DFT results

Task: estimate the DFT (r2SCAN) result for Zn on Ru's site at the coherent twin boundary on (10-12) in Ru (space group P63/mmc) (remark: not checked against measurements; the reference site may not be converged).
Answer: segregation energy (on the tighter site in the fault plane, negative if bound) -0.447 eV

Q: What does r2SCAN (VASP) give for Zn on Ag's site at the intrinsic stacking fault on (111) in Ag (space group Fm-3m) (remark: not checked against measurements)?
A: The segregation energy (on the site nearest the fault plane, negative if bound) is -0.006 eV.

Q: What does PBEsol on r2SCAN geometries give for vanadium on the molybdenum sublattice at the γ_us configuration for (110) slip by 1/2[11̄1] in Mo (molybdenum) (space group Im3̄m, #229) (remark: not checked against measurements)?
A: The segregation energy (on the site nearest the fault plane, negative if bound) is 0.083 eV and the segregation energy (on the lowest site near the fault, negative if bound) is 0.016 eV.

Task: estimate the HSE06 on r2SCAN geometries result for Si-site Ge at the (111) ESF in SiC (silicon carbide) (space group F4̄3m, #216) (net charge 0 e) (remark: not checked against measurements).
Answer: segregation energy (on the site nearest the fault plane, negative if bound) 0.015 eV and segregation energy (on the lowest site near the fault, negative if bound) -0.018 eV

Q: What does HSE06 on r2SCAN geometries give for Zn solute atom at an Ga lattice site near the I2 SF on (0001) of GaN (gallium nitride) (space group P6₃mc, #186) (net charge -1 e) (remark: not checked against measurements)?
A: The segregation energy (on the site nearest the fault plane, negative if bound, from the side of the polar fault on which the guest's energy is lower) is 0.080 eV and the segregation energy (on the lowest site near the fault, negative if bound, from the side of the polar fault on which the guest's energy is lower) is 0.001 eV.

Task: estimate the r2SCAN (VASP) result for Ni interstitial at the (111) CTB in Si (silicon) (space group Fd3̄m, #227) (net charge 0 e) (remark: not checked against measurements).
Answer: segregation energy (on the lowest site in the fault, negative if bound) -0.347 eV

Q: What does r2SCAN+rVV10 on rescaled rev-vdW-DF2 geometries give for substitutional Ru at the Co site 0.9 Å below the Co/Si-terminated CoSi(100) surface (remark: the same calculation in rev-vdW-DF2 missed its lab check on pure metals; the slab may have a lower magnetic state)?
A: The segregation energy (from the like site 4.3 Å deep, negative if this site is favored) is -0.43 eV.

Q: What does PBEsol on r2SCAN geometries give for substitutional Au on the Cu site at the maximum of the generalized stacking fault energy (GSFE) curve for 1/6[112̄] slip on the (111) plane in Cu (copper) (space group Fm3̄m, #225) (remark: not checked against measurements)?
A: The segregation energy (on the site nearest the fault plane, negative if bound) is -0.068 eV.

Q: What does RPBE on rescaled rev-vdW-DF2 geometries give for I in place of one Si atom 2.7 Å below the Si-terminated IrSi(011) surface (axes b < a < c) (remark: the same calculation in rev-vdW-DF2 missed its lab check on pure metals; a whole plane shifted sideways, so it may depend on the slab's size; reference state: a whole plane shifted sideways, so it may depend on the slab's size)?
A: The segregation energy (from the like site 4.5 Å deep, negative if this site is favored) is 0.57 eV.

Q: What does BEEF-vdW on rescaled rev-vdW-DF2 geometries give for substitutional W at a top-layer Sc site of the Sc-terminated ScSi(010) surface (axes c < a < b) (remark: the same calculation in rev-vdW-DF2 missed its lab check on pure metals; reference state: run without spin, though it may be magnetic)?
A: The segregation energy (from the like site 4.8 Å deep, negative if this site is favored) is 0.55 eV.